Calculated properties

[r2SCAN+rVV10] free-standing (-101) slab of monoclinic (P21/c) Hf0.5Zr0.5O2 with 8 cation layers, layered Hf/Zr ordering, 3 adsorbed NH3 per face, 35 Å² surface cell (remark: the same calculation in HSE06 missed its lab check; some molecules are loosely bound and turn easily; sensitive to the arrangement of H; the k-mesh can miss a band edge): IP (bulk VBM, average of both sides) = 4.86 eV
[HSE06 on r2SCAN+rVV10 geometries] a free-standing (001) film of 8 cation layers cut from tetragonal (P42/nmc) ZrO2, indexed on a 3.6 × 3.6 × 5.2 Å cell, bare (remark: this method missed its lab check; the k-mesh can miss a band edge): IP (bulk VBM, average of both sides) = 8.89 eV
[one-shot HSE06 on r2SCAN+rVV10 orbitals and geometries] unsupported (110) nanosheet comprising 6 cationic layers of t-HfO2 (P42/nmc), orientation given for a 3.6 × 3.6 × 5.2 Å bulk cell, uncapped, in-plane lattice optimized within the film's symmetry, areas referred to the as-cut film (remark: this method missed its lab check; keeps its phase only while its symmetry is held; the k-mesh can miss a band edge): IP (bulk VBM, average of both sides) = 9.11 eV